First-principles data

HfMoO4 (C2/m, no. 12)
functional: r²SCAN+U
OH adsorption free energy: -0.29 eV
reaction free energy of the OH* → O* step: 0.38 eV

GdMn3V4O12 (Im-3, no. 204)
functional: r²SCAN+U
OH adsorption free energy: -1.50 eV

Sr2MnHfO6 (I4/m, no. 87)
functional: r²SCAN
OH adsorption free energy: 1.86 eV
η_OER: 0.63 V
reaction free energy of the OH* → O* step: 1.71 eV
absolute deviation of the OH* → O* reaction free energy from 1.6 eV: 0.11 eV

LiMn3O(PO4)3 (P21/m, no. 11)
functional: r²SCAN+U
OH adsorption free energy: 1.36 eV

NdVO3 (P21/m, no. 11)
functional: r²SCAN+U
OH adsorption free energy: -0.87 eV
η_OER: 1.66 V
reaction free energy of the OH* → O* step: 0.21 eV
absolute deviation of the OH* → O* reaction free energy from 1.6 eV: 1.39 eV

barium hexaferrite (BaFe12O19)
functional: r²SCAN+U
OH adsorption free energy: 1.45 eV
η_OER: 0.84 V
reaction free energy of the OH* → O* step: 2.07 eV

SrV2O5 (Pmmn, no. 59)
functional: r²SCAN+U
OH adsorption free energy: -0.62 eV
η_OER: 1.73 V
reaction free energy of the OH* → O* step: 0.16 eV

NaV2O4 (Pmmn)
functional: r²SCAN+U
OH adsorption free energy: 0.06 eV
η_OER: 1.59 V
reaction free energy of the OH* → O* step: 0.48 eV
absolute deviation of the OH* → O* reaction free energy from 1.6 eV: 1.12 eV

spinel MnFe2O4 (Fd-3m, no. 227)
functional: r²SCAN+U
OH adsorption free energy: 0.94 eV
η_OER: 1.16 V
reaction free energy of the OH* → O* step: 2.39 eV
absolute deviation of the OH* → O* reaction free energy from 1.6 eV: 0.79 eV

Ba2MnO3 (C2/c, no. 15)
functional: r²SCAN+U
OH adsorption free energy: -0.19 eV

NbVO5 (Pnma, no. 62)
functional: r²SCAN
OH adsorption free energy: 2.32 eV
η_OER: 1.10 V
reaction free energy of the OH* → O* step: 2.33 eV
absolute deviation of the OH* → O* reaction free energy from 1.6 eV: 0.73 eV

NdCoB5O10 (P21/c, no. 14)
functional: r²SCAN+U
OH adsorption free energy: 0.75 eV
η_OER: 1.20 V
reaction free energy of the OH* → O* step: 2.43 eV
absolute deviation of the OH* → O* reaction free energy from 1.6 eV: 0.83 eV